Calculated properties

crystal, system, functional, remark, length of the breaking Ni-C bond in the transition state [angstrom], "magnitude of the imaginary vibrational wavenumber at the saddle point, slab kept rigid [1/cm]", q_Bader(ads) at the TS [e], ZPVE correction to the forward barrier height [eV]
reaction NiCp(NO)* → Ni(NO)* + (Cp)* on Si-terminated NiSi2(111) precovered with 15.6 Ni per nm², surface cell area 1.15 nm², rev-vdW-DF2, the surface itself rearranges, 2.92, 71, -0.65, 0.02